Ni1 Zn3 (101̄0) surface (No. 194) / DFT (r2SCAN) / adsorption energy of CO by r2SCAN: -1.08 eV
Al17 N3 O21 (No. 1) / DFT (r2SCAN) / shear modulus: 133 GPa / Young's modulus: 332 GPa
Ca3 Cd1 O4 (No. 164), V(O) / the study of a defect in HSE06 (with r2SCAN+rVV10's lattice and size correction) / defect's donor level by HSE06, below the conduction-band bottom: 0.37 eV / distance of the anion vacancy's deepest level from a band edge, by HSE06: 0.58 eV
CoAlSi (F-43m) / DFT (r2SCAN) / volume: 13.5 Å³ per atom